r2SCAN predicts that a vacancy of O next to interstitial H in cubic Sc2O3 [Ia-3] (charge -1) (remark: such values missed their lab check, which had only other elements) has a Sc 2p E$_{B}$(defective) − E$_{B}$(pristine) in the initial-state picture for an atom 4.6 Å from the defect centre of -0.37 eV and a Sc 2p E$_{B}$(defective) − E$_{B}$(pristine) in the initial-state picture for an atom 4.8 Å from the defect centre of -0.38 eV.